Calculated properties

Ga2MoO6 (P42/mnm) by AMSET without the carriers' screening of phonons (r2SCAN's bands fitted to HSE06's, with spin-orbit coupling) → mobility of electrons at 900 K by AMSET 4 cm²/(V s), peak power factor with electrons at 900 K by AMSET 2.8 μW/(cm K²), Seebeck coefficient with 10¹⁹ electrons per cm³ at 900 K by AMSET -389 μV/K, peak figure of merit with electrons at 900 K for an assumed lattice 0.21, mobility of electrons at 900 K by AMSET along the second-best axis 2 cm²/(V s), rate at which polar phonons scatter electrons in the pure crystal at 900 K 545.1 per ps
LaCoN3 (C2/m), temperature: 900, carriers: electrons, doping: 19 by AMSET, without screening, in r2SCAN with spin-orbit coupling → mobility of electrons at 900 K by AMSET 1 cm²/(V s), Seebeck coefficient with 10¹⁹ electrons per cm³ at 900 K by AMSET -618 μV/K, peak power factor with electrons at 900 K by AMSET 7.4 μW/(cm K²)
CaBi2Se4 (R-3m) by AMSET without the carriers' screening of phonons (r2SCAN's bands fitted to HSE06's, with spin-orbit coupling) → mobility of electrons at 900 K by AMSET 19 cm²/(V s), peak power factor with electrons at 900 K by AMSET 2.6 μW/(cm K²), Seebeck coefficient with 10¹⁹ electrons per cm³ at 900 K by AMSET -265 μV/K, peak figure of merit with electrons at 900 K for an assumed lattice 0.20, mobility of electrons at 900 K by AMSET along the second-best axis 26 cm²/(V s), rate at which polar phonons scatter electrons in the pure crystal at 900 K 247.5 per ps
orthorhombic perovskite cadmium metastannate by AMSET without the carriers' screening of phonons (r2SCAN's bands fitted to HSE06's, with spin-orbit coupling) → mobility of electrons at 900 K by AMSET 20 cm²/(V s), peak power factor with electrons at 900 K by AMSET 2.3 μW/(cm K²), Seebeck coefficient with 10¹⁹ electrons per cm³ at 900 K by AMSET -236 μV/K, peak figure of merit with electrons at 900 K for an assumed lattice 0.17, mobility of electrons at 900 K by AMSET along the second-best axis 20 cm²/(V s), rate at which polar phonons scatter electrons in the pure crystal at 900 K 379.6 per ps
chalcopyrite BeSnP2 by AMSET without the carriers' screening of phonons (r2SCAN's bands fitted to HSE06's, with spin-orbit coupling) → mobility of electrons at 900 K by AMSET 62 cm²/(V s), peak power factor with electrons at 900 K by AMSET 64.3 μW/(cm K²), Seebeck coefficient with 10¹⁹ electrons per cm³ at 900 K by AMSET -425 μV/K, peak figure of merit with electrons at 900 K for an assumed lattice 1.51, mobility of electrons at 900 K by AMSET along the second-best axis 87 cm²/(V s), rate at which polar phonons scatter electrons in the pure crystal at 900 K 58.8 per ps
ordered Mg0.8Cd0.2Se (P3m1), temperature: 900, carriers: electrons, doping: 19 by AMSET, without screening, in r2SCAN with spin-orbit coupling → mobility of electrons at 900 K by AMSET 21 cm²/(V s), Seebeck coefficient with 10¹⁹ electrons per cm³ at 900 K by AMSET -234 μV/K, peak power factor with electrons at 900 K by AMSET 1.8 μW/(cm K²)
In2Ga3As3S3 (P31m), temperature: 900, bands: hse06, carriers: electrons, doping: 19 by AMSET without the carriers' screening of phonons (r2SCAN's bands fitted to HSE06's, with spin-orbit coupling) → mobility of electrons at 900 K by AMSET 70 cm²/(V s), mobility of electrons at 900 K by AMSET along the second-best axis 56 cm²/(V s), share of polar phonons in the pure crystal's scattering of electrons at 900 K 97 %, rate at which polar phonons scatter electrons in the pure crystal at 900 K 89.8 per ps, mobility with 10¹⁹ electrons per cm³ at 900 K by AMSET 55 cm²/(V s), conductivity with 10¹⁹ electrons per cm³ at 900 K by AMSET 89 S/cm
Ba3ZnO4 (R-3c) by AMSET without the carriers' screening of phonons (r2SCAN's bands fitted to HSE06's, with spin-orbit coupling) → mobility of electrons at 900 K by AMSET 2 cm²/(V s), peak power factor with electrons at 900 K by AMSET 3.4 μW/(cm K²), Seebeck coefficient with 10¹⁹ electrons per cm³ at 900 K by AMSET -469 μV/K, peak figure of merit with electrons at 900 K for an assumed lattice 0.26, mobility of electrons at 900 K by AMSET along the second-best axis 2 cm²/(V s), rate at which polar phonons scatter electrons in the pure crystal at 900 K 880.2 per ps
Sc4C3 (I-43d), temperature: 900, bands: hse06, carriers: electrons, doping: 19 by AMSET without the carriers' screening of phonons (r2SCAN's bands fitted to HSE06's, with spin-orbit coupling) → mobility of electrons at 900 K by AMSET 9 cm²/(V s), mobility of electrons at 900 K by AMSET along the second-best axis 9 cm²/(V s), share of polar phonons in the pure crystal's scattering of electrons at 900 K 92 %, rate at which polar phonons scatter electrons in the pure crystal at 900 K 154.1 per ps, mobility with 10¹⁹ electrons per cm³ at 900 K by AMSET 9 cm²/(V s), conductivity with 10¹⁹ electrons per cm³ at 900 K by AMSET 15 S/cm
Bi2CdO2Se2 (P42/nmc) by AMSET without the carriers' screening of phonons (r2SCAN's bands fitted to HSE06's, with spin-orbit coupling) → mobility of electrons at 900 K by AMSET 13 cm²/(V s), peak power factor with electrons at 900 K by AMSET 7.7 μW/(cm K²), Seebeck coefficient with 10¹⁹ electrons per cm³ at 900 K by AMSET -371 μV/K, peak figure of merit with electrons at 900 K for an assumed lattice 0.49, mobility of electrons at 900 K by AMSET along the second-best axis 19 cm²/(V s), rate at which polar phonons scatter electrons in the pure crystal at 900 K 370.1 per ps
Cs2P2S6 (Immm) by AMSET without the carriers' screening of phonons (r2SCAN's bands fitted to HSE06's, with spin-orbit coupling) → mobility of electrons at 900 K by AMSET 1 cm²/(V s), peak power factor with electrons at 900 K by AMSET 1.7 μW/(cm K²), Seebeck coefficient with 10¹⁹ electrons per cm³ at 900 K by AMSET -515 μV/K, peak figure of merit with electrons at 900 K for an assumed lattice 0.15, mobility of electrons at 900 K by AMSET along the second-best axis 1 cm²/(V s), rate at which polar phonons scatter electrons in the pure crystal at 900 K 976.0 per ps
MgGa2SnN4 (I-42m) by AMSET without the carriers' screening of phonons (r2SCAN's bands fitted to HSE06's, with spin-orbit coupling) → mobility of electrons at 900 K by AMSET 81 cm²/(V s), peak power factor with electrons at 900 K by AMSET 5.3 μW/(cm K²), Seebeck coefficient with 10¹⁹ electrons per cm³ at 900 K by AMSET -216 μV/K, peak figure of merit with electrons at 900 K for an assumed lattice 0.36, mobility of electrons at 900 K by AMSET along the second-best axis 79 cm²/(V s), rate at which polar phonons scatter electrons in the pure crystal at 900 K 96.5 per ps
CaIn2O4 (Fd-3m) by AMSET without the carriers' screening of phonons (r2SCAN's bands fitted to HSE06's, with spin-orbit coupling) → mobility of electrons at 900 K by AMSET 15 cm²/(V s), peak power factor with electrons at 900 K by AMSET 2.8 μW/(cm K²), Seebeck coefficient with 10¹⁹ electrons per cm³ at 900 K by AMSET -279 μV/K, peak figure of merit with electrons at 900 K for an assumed lattice 0.20, mobility of electrons at 900 K by AMSET along the second-best axis 15 cm²/(V s), rate at which polar phonons scatter electrons in the pure crystal at 900 K 328.7 per ps
CdInAlTe4 (I-4), temperature: 900, carriers: electrons, doping: 19 by AMSET, without screening, in r2SCAN with spin-orbit coupling → mobility of electrons at 900 K by AMSET 16 cm²/(V s), Seebeck coefficient with 10¹⁹ electrons per cm³ at 900 K by AMSET -425 μV/K, peak power factor with electrons at 900 K by AMSET 13.6 μW/(cm K²)
Y2WO6 (P2/c) by AMSET without the carriers' screening of phonons (r2SCAN's bands fitted to HSE06's, with spin-orbit coupling) → mobility of electrons at 900 K by AMSET 0.0 cm²/(V s), peak power factor with electrons at 900 K by AMSET 0.7 μW/(cm K²), Seebeck coefficient with 10¹⁹ electrons per cm³ at 900 K by AMSET -605 μV/K, peak figure of merit with electrons at 900 K for an assumed lattice 0.06, mobility of electrons at 900 K by AMSET along the second-best axis 0.0 cm²/(V s), rate at which polar phonons scatter electrons in the pure crystal at 900 K 913.0 per ps
RbYTe2 (P63/mmc) by AMSET without the carriers' screening of phonons (r2SCAN's bands fitted to HSE06's, with spin-orbit coupling) → mobility of electrons at 900 K by AMSET 8 cm²/(V s), peak power factor with electrons at 900 K by AMSET 12.5 μW/(cm K²), Seebeck coefficient with 10¹⁹ electrons per cm³ at 900 K by AMSET -471 μV/K, peak figure of merit with electrons at 900 K for an assumed lattice 0.69, mobility of electrons at 900 K by AMSET along the second-best axis 9 cm²/(V s), rate at which polar phonons scatter electrons in the pure crystal at 900 K 402.0 per ps